DFT results

* ZrSiO₄ in I4₁/amd, interstitial hydrogen, charge +1: r2SCAN meta-GGA Bader effective charge of an individual Si atom at a distance of 3.3 Å from the defect center 3.19 e, Bader effective charge of an individual O atom at a distance of 3.4 Å from the defect center -1.50 e, Bader effective charge of an individual O atom at a distance of 4.3 Å from the defect center -1.46 e
* silicon (100) surface in the 2×1 reconstruction with one hydrogen atom bonded to each dimer atom, Si atom (in C8H11O2Si; bonded to 2 O and C, and to Si of the surface) of the adsorbed product of the step Si-H* + SiPh(OMe)3 → Si-SiPh(OMe)2* + MeOH, coverage 0.85 per nm²: r2SCAN on r2SCAN+rVV10 geometries (remark: the product may have lower forms) ground-state partial charge on Si from Bader analysis 2.36 e, Bader charge on core-ionised Si, counting the hole's positive charge 1.74 e, change in adsorbate Bader electron population from the ground state to the core-hole state (overestimates electron transfer) 0.82
* bare α-Al2O3(0001), Si atom (bonded to 3 Cl and Si; one of 2 alike) of intact adsorbed Si2Cl6, coverage 0.73 per nm²: r2SCAN on r2SCAN+rVV10 geometries (remark: at best metastable, as a reacted form is lower) ground-state partial charge on Si from Bader analysis 2.20 e, Bader charge on core-ionised Si, counting the hole's positive charge 1.37 e, change in adsorbate Bader electron population from the ground state to the core-hole state (overestimates electron transfer) 0.15
* quartz (SiO₂) in P3₂21, native oxygen interstitial next to a sulfur substitutional on oxygen, charge 0, atom: Si with 3 O at 1.61 Å and 1 S at 2.07 Å, 2.1 Å from the defect: r2SCAN meta-GGA ground-state q_Bader(Si) 3.12 e, shift in the QTAIM atomic charge of Si from its value in the defect-free crystal -0.11 e
* adsorbate-free β-Si₃N₄(0001), Si atom (in C3H9Si; bonded to 3 C, and to N of the surface) of the adsorbed product of the step SiMe3(NMe2) → SiMe3* + NMe2*, coverage 0.67 per nm²: r2SCAN on r2SCAN+rVV10 geometries (remark: the surface is metastable, as it has a lower form; the product may have lower forms) ground-state partial charge on Si from Bader analysis 2.83 e, Bader charge on core-ionised Si, counting the hole's positive charge 2.00 e, change in adsorbate Bader electron population from the ground state to the core-hole state (overestimates electron transfer) 0.40
* gaseous tetramethylsilane (SiMe4), Si atom (bonded to 4 C), isolated molecule: r2SCAN on r2SCAN+rVV10 geometries ground-state partial charge on Si from Bader analysis 2.80 e, Bader charge on core-ionised Si, counting the hole's positive charge 1.83 e
* zincite (ZnO), tin substitutional on zinc next to a silicon substitutional on zinc, charge +2, atom: Si with 4 O at 1.62 to 1.67 Å, part of the defect: r2SCAN meta-GGA ground-state q_Bader(Si) 3.18 e
* clean NiSi(010) surface (indexed in Pnma with b as the shortest axis), surface Si atom (bonded to 4 Ni and Si, and to Cl of the adsorbate; level with the adsorbate-free surface's top heavy atom) beside intact adsorbed BCl3, coverage 0.89 per nm²: r2SCAN on r2SCAN+rVV10 geometries (remark: the thin slab distorts; the surface is metastable, as it has a lower form; at best metastable, as a reacted form is lower) ground-state partial charge on Si from Bader analysis 0.69 e, Bader charge on core-ionised Si, counting the hole's positive charge -0.08 e
* pristine tungsten (110) substrate, Si atom (in ClSi; bonded to Cl, and to 3 W of the surface) of the adsorbed product of the step SiH2Cl2 → SiH2Cl* + Cl*, coverage 0.88 per nm²: r2SCAN on r2SCAN+rVV10 geometries (remark: the product may have lower forms) ground-state partial charge on Si from Bader analysis 1.11 e, Bader charge on core-ionised Si, counting the hole's positive charge 0.25 e, change in adsorbate Bader electron population from the ground state to the core-hole state (overestimates electron transfer) 1.62
* clean C54 TiSi₂(001) surface, surface Si atom (bonded to 4 Ti and Si, and to Al of the adsorbate; level with the adsorbate-free surface's top heavy atom) beside intact adsorbed AlEt3, coverage 0.64 per nm²: r2SCAN on r2SCAN+rVV10 geometries (remark: the thin slab distorts; the surface is metastable, as it has a lower form) ground-state partial charge on Si from Bader analysis -0.95 e, Bader charge on core-ionised Si, counting the hole's positive charge -1.33 e
* uncovered (111) face of CoSi₂ with a terminal silicon–cobalt–silicon trilayer, surface Si atom (bonded to 3 Co and 2 Si, and to C of the adsorbate; 0.1 Å below the adsorbate-free surface's top heavy atom; one of 2 alike) beside intact adsorbed C2H4, coverage 0.91 per nm²: r2SCAN on r2SCAN+rVV10 geometries ground-state partial charge on Si from Bader analysis 0.94 e, Bader charge on core-ionised Si, counting the hole's positive charge -0.11 e
* TaC in Fm-3m, silicon diffusion by exchange with a vacancy, on C's site, paired with a vacancy of C: r2SCAN meta-GGA QTAIM charge of Si in the ground-state configuration -0.99 e, Si magnetic moment in the lowest-energy configuration 0.0 μB, defect relaxation volume in the ground state 8.6 Å^3, shortest Si-Ta distance in the lowest-energy state 2.36 angstrom
* Si₂N₂O in Cmc2₁, missing oxygen atom next to a boron substitutional on silicon, charge +1: r2SCAN meta-GGA (remark: the vacancy's electrons may be shared out unevenly) Bader charge on a single Si atom at 3.2 Å from the defect centre, the higher of 2 distinct values there 3.12 e, Bader effective charge of an individual O atom at a distance of 3.3 Å from the defect center -1.64 e, Bader effective charge of an individual Si atom at a distance of 3.4 Å from the defect center 3.12 e, Bader effective charge of an individual N atom at a distance of 3.4 Å from the defect center -2.31 e, avg. Bader charge (2 N sites, 3.6 Å from defect center) -2.28 e, Bader effective charge of an individual N atom at a distance of 3.8 Å from the defect center -2.28 e
* TiN in Fm-3m, Si_N at the unstable stacking fault along the 1/2[1-10] slip path on (110): r2SCAN meta-GGA silicon Bader net charge at the nearest site to the fault plane -0.56 e, nearest-neighbour distance of Si at the site closest to the fault plane 1.87 angstrom, net atomic charge of Si from Bader analysis, far from the fault -1.20 e, shortest interatomic distance to Si at a site far from the fault 2.258 angstrom, defect relaxation volume away from the fault, in the bulk-like region 12.6 Å^3
* bixbyite In₂O₃, silicon substitutional on indium next to a silicon substitutional on indium, charge +2, on the In site with 6 O at 2.13 to 2.23 Å, atom: Si with 4 O at 1.65 to 1.69 Å, part of the defect: r2SCAN meta-GGA ground-state q_Bader(Si) 3.17 e
* bare monoclinic-phase ZrO₂ (-111) substrate, Si atom (in C3H9Si; bonded to 3 C, and to O of the surface) of reacted SiMe3(NHSiMe3) (split into C3H9Si (on O) and C3H10NSi (on Zr)), coverage 0.75 per nm²: r2SCAN on r2SCAN+rVV10 geometries (remark: other products may be lower) ground-state partial charge on Si from Bader analysis 2.90 e, Bader charge on core-ionised Si, counting the hole's positive charge 2.26 e, change in adsorbate Bader electron population from the ground state to the core-hole state (overestimates electron transfer) 0.25
* zircon-type HfSiO₄, nitrogen substitutional on oxygen, charge -1, atom: Si with 1 N at 1.64 Å and 3 O at 1.64 to 1.65 Å, 1.6 Å from the defect: r2SCAN meta-GGA ground-state q_Bader(Si) 3.14 e, shift in the QTAIM atomic charge of Si from its value in the defect-free crystal -0.05 e
* bare monoclinic-phase HfO₂ (-111) substrate, Si atom (in H6NSi2; bonded to 3 H and N; one of 2 alike) of reacted trisilylamine (split into SiH3 (on O) and H6NSi2 (on Hf)), coverage 0.76 per nm²: r2SCAN on r2SCAN+rVV10 geometries (remark: other products may be lower) ground-state partial charge on Si from Bader analysis 2.77 e, Bader charge on core-ionised Si, counting the hole's positive charge 2.12 e, change in adsorbate Bader electron population from the ground state to the core-hole state (overestimates electron transfer) 0.22
* TiN(001)/a-SiO₂/TiN(001) stack with 1.7 extra O atoms per nm², Si atom (bonded to 4 O at 1.60 to 1.68 Å; 3.3 Å into the amorphous SiO2 from the electrode's outer plane) in a stack: r2SCAN meta-GGA (remark: one small model of the interface) Bader partial charge q of silicon (ground state) 3.34 e, core-hole-induced increase in on-site electron occupation for bands within about 1 eV of EF 0.01
* 4H-SiC, zinc substitutional on silicon, 4H polytype, charge -2, on the Si site with 4 C at 1.89 to 1.90 Å, atom: Si with 4 C at 1.82 to 1.91 Å, 3.1 Å from the defect: r2SCAN meta-GGA ground-state q_Bader(Si) 2.78 e, shift in the QTAIM atomic charge of Si from its value in the defect-free crystal 0.02 e
* Ti₂AlC in P6₃/mmc, silicon substitutional on titanium: r2SCAN meta-GGA Bader charge on Si 1.51 e, Si magnetic moment 0.0 μB, defect relaxation volume -5.1 Å^3, closest Si-C contact 1.98 angstrom
* RuAl in Pm-3m, silicon substitutional on ruthenium: r2SCAN meta-GGA Bader charge on Si -0.90 e, Si magnetic moment 0.0 μB, defect relaxation volume 1.0 Å^3, closest Si-Al contact 2.71 angstrom, closest Si-Ru contact 2.87 angstrom
* GaN in P63mc, Si on Ga's site at the I2 stacking fault on (0001), charge +1: r2SCAN meta-GGA silicon Bader net charge at the nearest site to the fault plane 3.13 e, nearest-neighbour distance of Si at the site closest to the fault plane 1.782 angstrom, net atomic charge of Si from Bader analysis, far from the fault 3.14 e, shortest interatomic distance to Si at a site far from the fault 1.783 angstrom
* clean Ge(100)-p(2×2) surface with asymmetric dimers, Si atom (in H8NSi3; bonded to 3 H and N; Si-N 1.75 Å) of reacted trisilylamine (split into H8NSi3 (on Ge) and H (on Ge)), coverage 0.78 per nm²: r2SCAN on r2SCAN+rVV10 geometries (remark: other products may be lower) ground-state partial charge on Si from Bader analysis 2.71 e, Bader charge on core-ionised Si, counting the hole's positive charge 2.04 e, change in adsorbate Bader electron population from the ground state to the core-hole state (overestimates electron transfer) 0.26
* bare AlN(10-10), Si atom (bonded to 2 H and 2 Cl) of intact adsorbed SiH2Cl2, coverage 1.08 per nm²: r2SCAN on r2SCAN+rVV10 geometries (remark: at best metastable, as a reacted form is lower; less sure, as electrons probably drifted into a level that the hole pulls down) Bader charge on core-ionised Si, counting the hole's positive charge 1.80 e, change in adsorbate Bader electron population from the ground state to the core-hole state (overestimates electron transfer) 0.31
* Si_Ta in a-Ru₃₇Ta₃₇N₂₆, mean over sites: r2SCAN meta-GGA (remark: a learned potential made the glass) Bader charge of Si 1.63 e, Bader volume of Si 8.4 Å^3, atomic magnetic moment of Si 0.0 μB, shortest interatomic distance from Si 1.82 angstrom
* bare Ru(0001), Si atom (bonded to N and 3 C) of intact adsorbed SiMe3(NEt2), coverage 0.99 per nm²: r2SCAN on r2SCAN+rVV10 geometries ground-state partial charge on Si from Bader analysis 2.83 e
* Cu in Fm-3m, Si on Cu's site at the top of the slip by 1/2[1-10] on (110): r2SCAN meta-GGA silicon Bader net charge at the nearest site to the fault plane 0.21 e, nearest-neighbour distance of Si at the site closest to the fault plane 2.299 angstrom, net atomic charge of Si from Bader analysis, far from the fault 0.10 e, shortest interatomic distance to Si at a site far from the fault 2.519 angstrom, defect relaxation volume away from the fault, in the bulk-like region 0.6 Å^3